Computed values

A Si dangling bond (backed by three Si, a centre of the Pb family) near the interface of SiO$_{2}$/Si(001) interface (model 2) (1.1 Å into the Si from interface 1, total charge 0, reaction: Si• + H2 → Si-H + H) was studied in HISS (remark: one path at one site in one model; the same calculation in HSE06 missed its lab check), where its energy of the separated products relative to the separated reactants equals 1.11 eV.
Within HISS, threefold-coordinated Ge atom bonded to two Ge and one O, close to the Al$_{2}$O$_{3}$/Ge(001) interface (0.9 Å into the Ge from interface 1, the upper (001) face of Ge against Al2O3, total charge 0, reaction: Ge• + HCl → Ge-Cl + H) (remark: one path at one site in one model; not checked against measurements) is found to have an energy of the separated products relative to the separated reactants of 1.24 eV.
Within HSE06 hybrid DFT, a dangling-bond center As2O≡In• near the interface between Al$_{2}$O$_{3}$ and an In-terminated InAs(001) substrate (0.7 Å into the InAs from interface 2, the lower cation-terminated (001) face of InAs against Al2O3, total charge 0, reaction: In• + HF → In-F + H) (remark: one path at one site in one model; not checked against measurements) is found to have an energy of the separated products relative to the separated reactants of 1.17 eV.
Within HISS, a silicon dangling bond back-bonded to three silicon atoms near the interface of HfSiO$_{4}$ with Si(001) (0.6 Å into the Si from interface 1, the upper (001) face of Si against HfSiO4, total charge 0, reaction: Si• + H2 → Si-H + H) (remark: one path at one site in one model; the same calculation in HSE06 missed its lab check) is found to have an energy of the separated products relative to the separated reactants of 1.04 eV.
Within r²SCAN+rVV10, a dangling-bond center P2O≡In• near the interface between Al$_{2}$O$_{3}$ and an In-terminated InP(001) substrate (0.5 Å into the InP from interface 1, the upper cation-terminated (001) face of InP against Al2O3, total charge 0, reaction: In• + H2 → In-H + H) (remark: one path at one site in one model; not checked against measurements) is found to have an energy of the separated products relative to the separated reactants of 1.83 eV.
Within r²SCAN+rVV10, a near-interface Ga dangling bond with three N back-bonds at Si$_{3}$N$_{4}$ on both polar faces of GaN (0.6 Å into the GaN from interface 1, the Ga face, (0001), of GaN against Si3N4, total charge 0, reaction: Ga• + H2 → Ga-H + H) (remark: one path at one site in one model; an end point may not be fully relaxed; not checked against measurements) is found to have an energy of the separated products relative to the separated reactants of 1.09 eV.
A Si dangling bond (backed by three Si, a centre of the Pb family) near the interface of Si$_{4}$O$_{5}$N$_{2}$/Si(001) interface (0.9 Å into the Si from interface 1, total charge 0, reaction: Si• + H2 → Si-H + H) was studied in LC-ωPBE (remark: one path at one site in one model; the same calculation in HSE06 missed its lab check), where its energy of the separated products relative to the separated reactants equals 1.23 eV.
threefold-coordinated Si atom bonded to two Si and one O, close to the Al$_{2}$O$_{3}$/Si(001) interface (0.6 Å into the Si from interface 2, the lower (001) face of Si against Al2O3, total charge 0, reaction: Si• + H2 → Si-H + H) was studied in LC-ωPBE (remark: one path at one site in one model; the same calculation in HSE06 missed its lab check), where its energy of the separated products relative to the separated reactants equals 0.91 eV.
Within LC-ωPBE, a hollow-adsorbed C adatom with one dangling bond and three Si back-bonds near the 4H-SiC/SiO$_{2}$ interface on polar faces (model 4) (0.5 Å into the amorphous SiO2 from interface 1, the Si face, (0001), of 4H-SiC against SiO2, total charge 0, reaction: C• + H2 → C-H + H) (remark: one path at one site in one model; the same calculation in HSE06 missed its lab check) is found to have an energy of the separated products relative to the separated reactants of -0.20 eV.
Within HSE06 hybrid DFT, the Si dangling bond with one back bond each to Ge, O and Si near the SiO$_{2}$/Si$_{0.5}$Ge$_{0.5}$(001) interface (Si$_{0.5}$Ge$_{0.5}$ strained to Si) (0.7 Å into the Si0.5Ge0.5 from interface 2, total charge 0, reaction: Si• + H2 → Si-H + H) (remark: one path at one site in one model; this method missed its lab check) is found to have an energy of the separated products relative to the separated reactants of 1.21 eV.
threefold-coordinated Ge atom bonded to two Ge and one O, close to the SiO$_{2}$/Ge(001) interface (0.6 Å into the Ge from interface 1, total charge 0, reaction: Ge• + HF → Ge-F + H) was studied in r2SCAN meta-GGA (remark: one path at one site in one model; not checked against measurements), where its energy of the separated products relative to the separated reactants equals 0.96 eV.
Within RPBE, a near-interface Ge dangling-bond defect backed by one Ge and two Si at SiO$_{2}$ on relaxed Si$_{0.75}$Ge$_{0.25}$(001) (1.4 Å into the Si0.75Ge0.25 from interface 1, total charge 0, reaction: Ge• + H2 → Ge-H + H) (remark: one path at one site in one model; the same calculation in HSE06 missed its lab check) is found to have an energy of the separated products relative to the separated reactants of 1.81 eV.
an As dangling bond with one As, one Ga and one In back-bond near the Al$_{2}$O$_{3}$/As-terminated In$_{0.5}$Ga$_{0.5}$As(001) interface (1.4 Å into the In0.5Ga0.5As from interface 2, the lower As-terminated (001) face of In0.5Ga0.5As against Al2O3, total charge 0, reaction: As• + HF → As-F + H) was studied in LC-ωPBE (remark: one path at one site in one model; the dangling bond's spin starts on another atom; not checked against measurements), where its energy of the separated products relative to the separated reactants equals 1.87 eV.
Within r²SCAN+rVV10, a near-interface Ga dangling bond with three N back-bonds at SiO$_{2}$ on both polar faces of Al$_{0.25}$Ga$_{0.75}$N (0.6 Å into the Al0.25Ga0.75N from interface 1, the metal face, (0001), of Al0.25Ga0.75N against SiO2, total charge 0, reaction: Ga• + H2 → Ga-H + H) (remark: one path at one site in one model; not checked against measurements) is found to have an energy of the separated products relative to the separated reactants of 1.26 eV.
Within r²SCAN+rVV10, an N-Si2 dangling bond near the polar Al$_{0.25}$Ga$_{0.75}$N/Si$_{3}$N$_{4}$ interfaces (1.8 Å into the amorphous Si3N4 from interface 2, the N face, (000-1), of Al0.25Ga0.75N against Si3N4, total charge 0, reaction: N• + H2 → N-H + H) (remark: one path at one site in one model; not checked against measurements) is found to have an energy of the separated products relative to the separated reactants of -0.04 eV.